Calculated properties

Compound	Space group	Case	Theory	Remark	¹⁷⁷Hf Fermi contact hyperfine interaction [MHz]	¹⁷⁷Hf anisotropic hyperfine parameter b (A∥ = a + 2b) [MHz]
m-hafnium oxide	-	complex formed by a N-on-O substitution and a Nb-on-Hf substitution, charge +1, spin 1/2, on the O site with 3 Hf at a mean 2.08 Å, about C1 symmetry, nucleus: Hf with 6 O at 2.04 to 2.24 Å and 1 N at 2.17 Å, 2.17 Å from the atom with the most spin	DD-PBE0 on HSE06 geometries	hardly checked against measurements for such a metal; this charge is never the stable one; the isotropic part lacks core polarization	-17.6	1.11
HZO	Pc	Zn-on-Hf substitution, polar orthorhombic phase, Hf and Zr in alternate (001) planes, charge -1, spin 1/2, about C1 symmetry, nucleus: Hf with 7 O at 2.02 to 2.26 Å, 2.26 Å from the atom with the most spin	DD-PBE0 on HSE06 geometries	this charge is never the stable one; the isotropic part lacks core polarization	-14.8	-0.62
hafnium silicate	I4_1/amd	complex formed by a B-on-Si substitution and an O vacancy, charge +2, spin 1/2, about Cs symmetry, nucleus: Hf with 7 O at 2.08 to 2.25 Å, 2.25 Å from the atom with the most spin	HSE06 hybrid DFT	the isotropic part lacks core polarization	-16.6	-0.84
θ-alumina	-	complex formed by a Hf-on-Al substitution and a H interstitial, charge -1, spin 1/2, on the Al site with 6 O at a mean 1.93 Å, about Cs symmetry, nucleus: Hf with 1 H at 1.96 Å and 6 O at 2.03 to 2.30 Å, part of the defect and with the most spin	r²SCAN on HSE06 geometries	hardly checked against measurements for such a metal; the orbital term is left out, and may be large; the isotropic part lacks core polarization	98.5	-10.9